Compound	Symmetry	Method	Remark	Formation energy [eV/atom]
Mg2LiIr3In2	P-4m2, no. 115	MACE-MPA-0 (machine-learned potential)	-	-0.31
Ga4Se3S	P3m1, no. 156	PBE+D3(BJ)	-	-0.59
Hf2ZrGeO8	I-42m, no. 121	DFT-PBE	doubtful: it includes the strain energy of another functional's geometry	-3.05
In3GaN4	P3m1	optB88-vdW	-	-0.25
Sc4AlN5	I4/m	DFT-PBEsol	-	-1.88
Ge2ScGaTe5	P3m1, no. 156	DFT (LDA)	-	-0.42
CoGe3	P4_2/mnm, no. 136	DFT-PBE	-	0.10
Ca3Ag3P2Sb	P-6, no. 174	PBE+D3	doubtful: it includes the strain energy of another functional's geometry	-0.82